RPBE gives a (111) slab of CoOsAl2 (P4/mmm) a DFT (RPBE) adsorption energy for Cl* of -1.014 eV. RPBE predicts that a (100) slab of YMg3Ga2 (Immm) (slab: large) has a DFT (RPBE) adsorption energy for Cl* of -2.657 eV. RPBE predicts that a (001) slab of CaMgGa3 (I-4m2) has a DFT (RPBE) adsorption energy for Cl* of -2.19 eV. RPBE predicts that a (11-21) slab of Ti2Ge (P-62m) has a DFT (RPBE) adsorption energy for Cl* of -2.69 eV, a DFT-RPBE OH adsorption energy of -2.45 eV and a difference in adsorption energy (Cl minus OH) calculated with the RPBE functional of -0.245 eV.